Calculated properties

| Formula | Space group | Functional | Result |
|---|---|---|---|
| intermetallic SrLa₂Ag₆ | P6/mmm | r2SCAN | ε2^inter(0.5 eV) 60; ε2^inter(0.75 eV) 41; ε2^inter(1 eV) 36; ε2^inter(1.25 eV) 28; ε2^inter(1.5 eV) 16; ε2^inter(2 eV) 9.6 |
| intermetallic Zr₂Ir | Pnma | r2SCAN | ε2^inter(0.5 eV) 48; ε2^inter(0.75 eV) 35; ε2^inter(1 eV) 30; ε2^inter(1.25 eV) 29; ε2^inter(1.5 eV) 26; ε2^inter(2 eV) 20 |
| BaCu3P3 | Pm-3n | r2SCAN | ε2^inter(3 eV) 3.4; ε2^inter(5 eV) 7.9 |
| intermetallic Ba₂AgAu₃Zn₄ | P4̄m2 | r2SCAN | ε2^inter(3 eV) 7.0; ε2^inter(5 eV) 5.5 |
| LaCu5Al7 | Imm2 | r2SCAN | ε2^inter(0.5 eV) 69; ε2^inter(0.75 eV) 43; ε2^inter(1 eV) 32; ε2^inter(1.25 eV) 30; ε2^inter(1.5 eV) 34; ε2^inter(2 eV) 32 |
| Sc5Cu2Bi | I4/mcm | r2SCAN | ε2^inter(0.5 eV) 58; ε2^inter(0.75 eV) 50; ε2^inter(1 eV) 36; ε2^inter(1.25 eV) 24; ε2^inter(1.5 eV) 18; ε2^inter(2 eV) 11 |
| La2RhGe6 | P-3m1 | r2SCAN | ε2^inter(0.5 eV) 38; ε2^inter(0.75 eV) 39; ε2^inter(1 eV) 49; ε2^inter(1.25 eV) 44; ε2^inter(1.5 eV) 34; ε2^inter(2 eV) 27 |
| intermetallic NbW₄Cr | P4/mmm | r2SCAN | ε2^inter(0.5 eV) 30; ε2^inter(0.75 eV) 30; ε2^inter(1 eV) 37; ε2^inter(1.25 eV) 40; ε2^inter(1.5 eV) 37; ε2^inter(2 eV) 25 |
| CoPt₃Te₈ (cobalt platinum telluride) | C2/m | r2SCAN+rVV10 | ε2^inter(0.5 eV) 20; ε2^inter(0.75 eV) 33; ε2^inter(1 eV) 34; ε2^inter(1.25 eV) 32; ε2^inter(1.5 eV) 32; ε2^inter(2 eV) 27 |
| Ba₅PbI₄ (barium lead iodide) | I4/m | r2SCAN+rVV10 | ε2^inter(3 eV) 3.2; ε2^inter(5 eV) 2.1 |
| Li₂Pd₃B (lithium palladium boride) | P4₃32 | r2SCAN | ε2^inter(0.5 eV) 87; ε2^inter(0.75 eV) 62; ε2^inter(1 eV) 34; ε2^inter(1.25 eV) 23; ε2^inter(1.5 eV) 23; ε2^inter(2 eV) 17 |
| Ba₂Pd₆InB (barium palladium indium boride) | R3̄m | r2SCAN | ε2^inter(0.5 eV) 33; ε2^inter(0.75 eV) 32; ε2^inter(1 eV) 31; ε2^inter(1.25 eV) 19; ε2^inter(1.5 eV) 14; ε2^inter(2 eV) 21 |
| h-ZrRuAs | - | r2SCAN | ε2^inter(0.5 eV) 36; ε2^inter(0.75 eV) 33; ε2^inter(1 eV) 29; ε2^inter(1.25 eV) 26; ε2^inter(1.5 eV) 22; ε2^inter(2 eV) 24 |
| CaPd4As3 | P4/mmm | r2SCAN | ε2^inter(0.5 eV) 45; ε2^inter(0.75 eV) 26; ε2^inter(1 eV) 25; ε2^inter(1.25 eV) 16; ε2^inter(1.5 eV) 11; ε2^inter(2 eV) 11 |
| Ba2Pt3AgSb4 | P-4m2 | r2SCAN+rVV10 | ε2^inter(0.5 eV) 42; ε2^inter(0.75 eV) 31; ε2^inter(1 eV) 25; ε2^inter(1.25 eV) 21; ε2^inter(1.5 eV) 15; ε2^inter(2 eV) 8.7 |
| Ca₂PdZn₄Ge₃ (calcium palladium zinc germanide) | P4̄m2 | r2SCAN | ε2^inter(0.5 eV) 33; ε2^inter(0.75 eV) 22; ε2^inter(1 eV) 23; ε2^inter(1.25 eV) 16; ε2^inter(1.5 eV) 13; ε2^inter(2 eV) 19 |
| intermetallic ZrPtZn | Cmcm | r2SCAN | ε2^inter(0.5 eV) 42; ε2^inter(0.75 eV) 34; ε2^inter(1 eV) 30; ε2^inter(1.25 eV) 26; ε2^inter(1.5 eV) 23; ε2^inter(2 eV) 18 |
| intermetallic Sc₆PtGa₅ | Cmmm | r2SCAN | ε2^inter(0.5 eV) 55; ε2^inter(0.75 eV) 43; ε2^inter(1 eV) 34; ε2^inter(1.25 eV) 35; ε2^inter(1.5 eV) 29; ε2^inter(2 eV) 21 |
| intermetallic Ru₂ZnSn | Fm3̄m | r2SCAN | ε2^inter(3 eV) 9.9; ε2^inter(5 eV) 4.0 |
| TlCuZrTe₂S | Cmcm | r2SCAN+rVV10 | ε2^inter(0.5 eV) 17; ε2^inter(0.75 eV) 8.8; ε2^inter(1 eV) 4.4; ε2^inter(1.25 eV) 3.8; ε2^inter(1.5 eV) 6.8; ε2^inter(2 eV) 14 |
| HfPt₅As (hafnium platinum arsenide) | P4/mmm | r2SCAN | ε2^inter(3 eV) 20; ε2^inter(5 eV) 11 |
| YRu₂Ga₂C (yttrium ruthenium gallium carbide) | P4/mmm | r2SCAN | ε2^inter(0.5 eV) 66; ε2^inter(0.75 eV) 36; ε2^inter(1 eV) 31; ε2^inter(1.25 eV) 25; ε2^inter(1.5 eV) 18; ε2^inter(2 eV) 15 |
| intermetallic MgZr₂Mn | P4/mmm | r2SCAN | ε2^inter(0.5 eV) 29; ε2^inter(0.75 eV) 32; ε2^inter(1 eV) 28; ε2^inter(1.25 eV) 25; ε2^inter(1.5 eV) 32; ε2^inter(2 eV) 22 |
| Ca₂Pd₃Ga₄Ge (calcium palladium gallium germanide) | P4̄m2 | r2SCAN | ε2^inter(3 eV) 7.4; ε2^inter(5 eV) 5.7 |